At the r2SCAN on r2SCAN+rVV10 geometries level, one triplet O2 molecule in amorphous Al3O3N (remark: not checked against measurements; a learned potential made the glass; the search can miss sites where the gas takes an electron or reacts; for the intact gas, which may also react with the glass; may be too low, as a cell with no path isn't counted; in some cells the gas reacts beyond the saddle, or the gas is partly an ion, which semilocal DFT favours, or some of the gas's spin passes to the glass, or another electronic state may be lower, or the barrier is only a lower bound for its path, or a lower path may be missing) shows a barrier to diffusion (highest point of the easiest path through the glass, relative to the lowest site, median over 4 cells) of 3.28 eV.
According to PBE0-D3(BJ) on r2SCAN+rVV10 geometries, one Kr atom in amorphous LaAlO3 (at one cell's bottleneck, in a ring of 5 Al and 5 O atoms, centred 1.62 Å from the nearest atom of the undisturbed glass, closest contact Kr to O 2.56 Å) (remark: not checked against measurements; a learned potential made the glass; bonds of the glass change; a lower path may be missing; the energy may include a settling of the glass) has a barrier to diffusion (highest point of the easiest path through the glass, relative to the lowest site) of 3.61 eV.
According to rev-vdW-DF2 on r2SCAN+rVV10 geometries, one NO molecule in a-TiSi2O6 (remark: not checked against measurements; a learned potential made the glass; the search can miss sites where the gas takes an electron or reacts; in some cells counted from a lower form of the glass, or the top is approximate, as no saddle converged) has a barrier to diffusion (highest point of the easiest path through the glass, relative to the lowest site, median over 5 cells) of 1.17 eV.
At the r2SCAN on r2SCAN+rVV10 geometries level, one He atom in a-Hf2Si2O5N2 (at one cell's bottleneck, in a ring of 2 Hf, 2 Si, 2 N and 2 O atoms, centred 1.84 Å from the nearest atom of the undisturbed glass, closest contact He to O 2.06 Å) (remark: not checked against measurements; a learned potential made the glass; a structure isn't fully relaxed) shows a barrier to diffusion (highest point of the easiest path through the glass, relative to the lowest site) of 1.58 eV.